First-principles data

Crystal	Case	Theory	Remark	Nearest surface Mo distance from adsorbate O [Å]	Adsorbate C–H bond length [Å]	Adsorbate C–O bond length [Å]
adsorbed CH<sub>3</sub>O on Mo(110) with preadsorbed Cl at 8.9 atoms/nm²	1.12 nm² cell	rev-vdW-DF2	the layer rearranges into a higher form than its reference, and a lower one may exist	2.14	1.10	1.45